Relaxed structures from a DFT study of an ordered monolayer of the phosphonic acid C11H23O3P (R-PO(OH)2 → RPO3H* + H*, R = undec-10-enyl, H* on a surface anion) on bare rutile TiO2(110)

They can include metastable forms, forms that only their symmetry keeps from distorting, and reference structures, such as a clean host or a free molecule. Many lattices were held, and may come from another functional. Learned potentials proposed many of the starting structures, and made any amorphous part.

A slab (11 C, 27 H, 29 O, 1 P and 12 Ti atoms), relaxed in rev-vdW-DF2 with the first 18 atoms held:
80
Lattice="4.7614 3.4867 0 -3.8299 5.23 0 0 0 48" pbc="T T F"
H -3.136 5.734 1
H -0.756 7.477 1
H -0.01 4.998 1.433
H 2.371 6.741 1.433
O -1.346 6.812 1.391
O 1.035 8.555 1.391
O -1.915 2.615 2.001
O 0.466 4.358 2.001
Ti 0 0 3.27
Ti 2.381 1.743 3.27
O 0.441 1.895 3.27
Ti -0.725 3.487 3.27
O 2.821 3.639 3.27
O -1.89 5.078 3.27
Ti 1.656 5.23 3.27
O 0.491 6.821 3.27
O -1.915 2.615 4.538
O 0.466 4.358 4.538
O -3.791 5.212 5.314
O -1.426 6.952 5.318
O 0.049 2.451 6.546
Ti -1.893 2.591 6.525
O 2.423 4.189 6.518
Ti -0.227 7.838 6.547
O -1.465 4.486 6.59
Ti -2.62 6.085 6.562
O 0.94 6.248 6.568
Ti 0.488 4.348 6.671
O 4.74 3.513 7.886
O -1.402 6.955 7.872
O 2.878 5.995 8.533
O 0.526 4.335 8.552
O -1.881 5.003 9.731
Ti -0.74 3.385 9.772
Ti -1.392 6.881 9.778
O 0.538 1.917 9.869
O 0.551 6.796 9.891
Ti 0.954 8.661 9.857
O 2.817 3.558 9.972
Ti 1.78 5.195 9.958
O -1.848 2.599 11.048
O 0.41 4.382 11.233
H -0.151 5.094 11.656
O 0.164 0.18 11.812
O -1.334 6.463 11.859
H 0.589 3.146 12.36
P 1.174 1.013 12.635
O 0.594 2.418 13.064
H 1.449 7.079 13.35
H -1.597 3.426 13.722
C -2.543 3.853 14.096
C -2.448 5.384 14.202
H 0.958 4.955 14.508
H -1.507 5.723 14.671
H 0.559 0.537 14.831
H 2.607 4.704 15.078
C 1.647 5.19 15.343
C 1.84 6.703 15.433
H 0.241 2.825 15.742
H 0.895 7.163 15.789
H -2.164 3.452 16.206
H 1.874 2.592 16.371
C 0.902 3.08 16.592
C 1.098 4.593 16.639
H 0.128 5.076 16.876
H -0.538 0.736 16.992
H 1.771 4.856 17.478
H -2.73 5.728 17.619
C 0.133 0.991 17.835
C 0.325 2.506 17.886
H -0.648 2.991 18.102
H -0.41 7.312 18.231
H 0.989 2.762 18.735
C 0.254 7.644 19.041
C 4.314 3.892 19.131
H 3.353 4.403 19.343
H 0.605 5.659 19.711
C 0.806 6.725 19.84
H 0.225 0.63 19.978
H 1.475 7.01 20.657
